crystal & system & functional & remark & energy of the transition state less that on the clean surface, both relative to the gas [eV] \\
\hline
reaction Ni(CH2CHCH2)(Cp)* → Ni(CH2CHCH)(Cp)* + H* on Al/Ni-terminated NiAl(110) precovered with 22.4 Ni per nm² & supercell area of 0.94 nm² & RPBE//rev-vdW-DF2 & the surface itself rearranges; the layer rearranges into a higher form than its reference, and a lower one may exist; the clean surface was searched harder than the layer; only an estimate, as no saddle converged; it binds differently on the clean surface & -2.45 \\
CO loss from adsorbed Ir(hfac)(CO)2, Ir(hfac)(CO)2* → Ir(hfac)(CO)* + CO*, on Ir(111) at an Si precoverage of 7.4 nm⁻² & 1.61 nm² cell, hfac: hexafluoroacetylacetonate & rev-vdW-DF2 & this method missed its lab check on clean surfaces' barriers; the barrier may be too high, as the path starts above the reactants' lowest state; it binds differently on the clean surface & 0.91 \\
Rh(hfac)(CO)2* → Rh(CF3C(O)CC(CF3)O)(CO)2* + H* on Rh(211) with 5.6 CO nm⁻² preadsorbed & 1.78 nm² cell, hfac: hexafluoroacetylacetonate & r2SCAN+rVV10//rev-vdW-DF2 & the same calculation in rev-vdW-DF2 missed its lab check on clean surfaces' barriers; the slab's lower magnetic state isn't used; it binds differently on the clean surface & 1.11 \\
(CH3)3CNH2(ads) → CH3C(CH2)(CH3)NH2(ads) + H(ads) on Ru(0001) with 1.3 nm⁻² of preadsorbed 2,4-dimethylpentadienyl & 1.59 nm² cell, dmpd: 2,4-dimethylpentadienyl & optB88-vdW//rev-vdW-DF2 & the same calculation in rev-vdW-DF2 missed its lab check on clean surfaces' barriers; the clean surface's cell may differ in width & 0.26 \\